## NbVMo2Pt8 [Fmmm]
r2SCAN meta-GGA results
density of states within about 0.4 eV of the Fermi level: 0.602 states/eV per atom
energy of mixing from NbMoPt4 and VMoPt4 in the Pmmm structure: -1.545 meV/atom

## La3CoSn [Pm-3m]
DFT (PBEsol) results
density of states within about 0.4 eV of the Fermi level: 0.708 states/eV per atom

## IrRh6Zn [P4/mmm], neutral Va_Ir center, 32-atom supercell
DFT (PBEsol) results
density of states within about 0.4 eV of the Fermi level: 1.132 states/eV per atom

## YPd4Al3 [R-3m]
N12 results
density of states within about 0.4 eV of the Fermi level: 0.446 states/eV per atom

## YGa5Al [P4/mmm], Ca_Y center, 25% Ca-doped
r2SCAN+SOC results
density of states within about 0.4 eV of the Fermi level: 0.342 states/eV per atom

## NiGe [P4/nmm], Pt substituting for Ni, 1 in 16
HLE17 results
density of states within about 0.4 eV of the Fermi level: 0.360 states/eV per atom

## Co8Ge [I4/mmm]
DFT-LDA results
density of states within about 0.4 eV of the Fermi level: 1.224 states/eV per atom
spin polarisation near the Fermi level: -44.16 %
largest spin moment on one atom: 1.399 μB

## TaIr [Pmma], Ir-site vanadium (site 1 of 2), substituted fraction x = 1/12
HSE06 hybrid DFT results
density of states within about 0.4 eV of the Fermi level: 0.600 states/eV per atom

## PtPd4InGe [P4/mmm], Co substituting for Pt, 1 in 4
DFT (PBEsol) results
density of states within about 0.4 eV of the Fermi level: 0.526 states/eV per atom
spin polarisation near the Fermi level: -29.38 %
net spin moment of the cell: 1.963 μB
largest spin moment on one atom: 1.845 μB

## MoVSe4 [Pmma]
DFT-LDA results
density of states within about 0.4 eV of the Fermi level: 0.646 states/eV per atom
largest spin moment on one atom: 0.001 μB

## Ba2AgGa4Ge3 [C222], Tl_Ga center (site 1 of 3), substituted fraction x = 1/12
HSE06 hybrid DFT results
density of states within about 0.4 eV of the Fermi level: 0.290 states/eV per atom

## Au7AgIn2Sn2 [C2/m], Bi_Sn center, substituted fraction x = 1/4
r2SCAN meta-GGA results
remark: doubtful
density of states within about 0.4 eV of the Fermi level: 0.346 states/eV per atom

## Ba2CaRuFe2O9 [P-3m1]
DFT (PBEsol) results
density of states within about 0.4 eV of the Fermi level: 0.418 states/eV per atom
spin polarisation near the Fermi level: 28.88 %
shear modulus (Hill average): 80.41 GPa
Young's modulus (Hill average): 207.3 GPa
elastic constant C11: 289.9 GPa
elastic constant C12: 105.7 GPa

## LaIrGe2Si [I4mm], neutral Ge_Si center, 25-atom supercell
r2SCAN meta-GGA results
density of states within about 0.4 eV of the Fermi level: 0.301 states/eV per atom

## NbMoSe4, neutral Se vacancy (next to 2 Mo and 1 Nb) in a sheet, 36-atom cell
rMS-RPBEl results
density of states within about 0.4 eV of the Fermi level: 0.454 states/eV per atom

## InSb2 [P6/mmm]
DFT-LDA results
density of states within about 0.4 eV of the Fermi level: 0.530 states/eV per atom

## W2Mo2Si6GeC9 [Pm], two dopants in close proximity
r2SCAN+SOC results
density of states within about 0.4 eV of the Fermi level: 0.348 states/eV per atom

## TiIrCoSi [F-43m], Mg_Ti center, 12.5% Mg-doped
DFT (PBEsol) results
remark: not the ground state
density of states within about 0.4 eV of the Fermi level: 0.492 states/eV per atom
spin polarisation near the Fermi level: 8.75 %
net spin moment of the cell: 13.98 μB
largest spin moment on one atom: 1.315 μB

## W5Cr3N8 [P3m1], Ti_Cr center (site 1 of 3), 8.33% Ti-doped
DFT (PBEsol) results
density of states within about 0.4 eV of the Fermi level: 0.525 states/eV per atom
spin polarisation near the Fermi level: 19.92 %
net spin moment of the cell: 20.12 μB
largest spin moment on one atom: 1.520 μB

## La3YSb4 [Cmmm], Zr_Y center, substituted fraction x = 1/4
HSE06 hybrid DFT results
density of states within about 0.4 eV of the Fermi level: 0.143 states/eV per atom

## Nb2Pd9Sb [P4/mmm], Cr substituting for Nb, 1 in 4
DFT (PBEsol) results
density of states within about 0.4 eV of the Fermi level: 0.605 states/eV per atom
spin polarisation near the Fermi level: 19.64 %
net spin moment of the cell: 3.878 μB
largest spin moment on one atom: 3.397 μB

## WRh [P-1]
DFT (PBEsol) results
density of states within about 0.4 eV of the Fermi level: 0.728 states/eV per atom

## Ni5Si2 [P2/m]
optB86b-vdW results
density of states within about 0.4 eV of the Fermi level: 0.597 states/eV per atom

## Li2BaCd2Ge2 [R-3m], Pb_Ge center, substituted fraction x = 1/8
MS-B86bl results
density of states within about 0.4 eV of the Fermi level: 0.253 states/eV per atom